Crystal & Symmetry & System & Method & Remark & Result & experimental value \\
\hline
ordered In₀.₇₅Ga₀.₂₅Te₀.₂₅Se₀.₇₅ & P3m1 & As_Se defect (site 3 of 3), 8.33% As & PBE+D3(BJ) & - & lattice constant a 4.079 Å; lattice constant c 16.28 Å; mean distance from the doped site to its 3 nearest neighbours 2.605 Å; change in volume per atom -0.434 % & - \\
ZnGeN2 & P21/c & (010) surface, 12.7 Å film & HSE06@PBE & - & ionization potential 6.83 eV & - \\
AgCuCl₂ & P3m1 & (11-20) facet, 7.9 Å film & DFT-PBE & - & mean distance to the nearest neighbour 2.334 Å; distance between the film's outermost nuclei 6.202 Å; shortest distance between two atoms 2.223 Å & - \\
Zr₂Ti₂VN₅ & Immm & (010) facet, 4.4 Å film & DFT-PBE & not the ground state & surface energy 1.23 J/m2 & - \\
A-type La₂O₃ & - & (001) facet, 18.1 Å film & DFT-PBE & - & ionization potential 5.46 eV & - \\
PdTe₂ & Pa-3 & Pd_Te (q = 0) defect, 24-atom cell, Te-rich & PET-OMat-S (machine-learned potential) & - & formation energy 1.57 eV & - \\
α-PbO & P4/nmm & sheet, 2 layers & revPBE & - & electron affinity 2.05 eV & - \\
β′-MoO₃ & P2₁/c & - & DFT-PBE & - & calculated widest gap near the Fermi level 1.683 eV; calculated gap between filled and empty levels 1.683 eV & MoO3 (Pnma): band gap 2.9 eV (direct) \\
cubic SiAs₂ & - & Te_As defect, 1 in 16 & PET-OMAD-S (machine-learned potential) & - & substitution energy 0.48 eV & - \\
InGa₂P₃ & Imm2 & (010) facet, 5.9 Å film & DFT-PBE & - & calculated smallest direct gap 0.840 eV & - \\
ordered Ge₀.₂Si₀.₈ & R-3m & Mg_Si defect (site 4 of 4), 4.17% Mg & DFT (LDA) & - & calculated gap between filled and empty levels 0.000 eV & - \\
CdGePAs & R3m & - & SevenNet-l3i5 (machine-learned potential) & - & bulk modulus 46 GPa & - \\
Ti₃S₄ & P6₃/m & - & DFT-PBE & - & density of states within about 0.4 eV of the Fermi level 0.473 states/eV per atom & - \\
CsKSe & F-43m & (110) facet, 11.3 Å film & WC & - & electron affinity 1.44 eV & - \\
MnP2O6 & P-31m & - & DFT-PBEsol & doubtful & electron effective mass 2.08 m_e & - \\
rhombohedral NaNbO₃ & R3c & F_O defect, 1 in 18 & DFT-PBE & - & substitution energy -0.64 eV & - \\
Rh₂Bi & Fm-3m & V_Bi (q = 0) defect, 24-atom cell, Rh-rich & SevenNet-0 (machine-learned potential) & - & formation energy 2.22 eV & - \\
Mn₆CuAlC₂ & P4/mmm & Fe_Mn defect (site 1 of 3), 1 in 24 & DFT-PBEsol & - & lattice constant a 3.765 Å; lattice constant c 7.531 Å; mean distance from the doped site to its 2 nearest neighbours 1.866 Å; change in volume per atom -0.288 % & - \\
Al₂BN₃ & Amm2 & - & rVV10 & - & formation energy -1.06 eV/atom & - \\
FeCoB₂ & Pmn2₁ & (100) facet, 6.0 Å film & DFT-PBEsol & - & mean distance to the nearest neighbour 1.917 Å; distance between the film's outermost nuclei 4.408 Å; shortest distance between two atoms 1.774 Å & - \\
Sb₄Ga₂Se₆Te₃ & Cm & - & PBE+D3(BJ) & - & mean spacing of the layers 9.449 Å & - \\
HfS₂ & - & V_Hf (q = 0) defect in a sheet, 36-atom cell & DFT-PBEsol & doubtful: the moment doesn't fit the electron count, so bands are partly filled on this k-mesh & net spin moment of the cell 3 μB; largest spin moment on one atom 0.240 μB & - \\
W₂MoN₃ & P-6m2 & - & DFT-PBE & doubtful: it includes the strain energy of another functional's geometry & formation energy -0.35 eV/atom & - \\
CV2 & P-3m1 & (10-10) surface, 12.4 Å film & DFT-PBEsol & - & work function 3.29 eV & - \\
CsI3 & Pnma & (001) surface, 10.1 Å film & DFT-HSE06 & - & electron affinity 3.76 eV & - \\
TaPt3 & Pmmn & Zn substituting for Pt (site 2 of 2), 8.33% Zn & DFT-r2SCAN & - & lattice constant a 4.624 Å; lattice constant b 5.566 Å; lattice constant c 4.843 Å; mean distance from the doped site to its 12 nearest neighbours 2.788 Å; change in volume per atom -0.407 % & - \\
NiPtGeSi & Pmn2₁ & (100) facet, 3.6 Å film & DFT-PBE & - & density of states within about 0.2 eV of the Fermi level 0.577 states/eV per atom & - \\
PdBiSb & P-1 & (010) surface, 10.9 Å film & DFT-PBE & - & calculated band gap 0.00 eV & - \\
TaWO₄ & Cmmm & (100) facet, 7.0 Å film & DFT-PBE & - & density of states within about 0.2 eV of the Fermi level 0.690 states/eV per atom & - \\
TaWGe2Si2 & Amm2 & - & MACE-MPA-0 (machine-learned potential) & without LO-TO splitting & highest zone-center phonon 289 cm-1 & - \\
CdF₂ & - & isolated sheet & DFT-PBE & - & ionization potential 8.77 eV & - \\
Fe & - & thin (111)-oriented layer, about 10 Å thick, with Ru for the outermost Fe & DFT-PBE & doubtful & work function 5.05 eV & - \\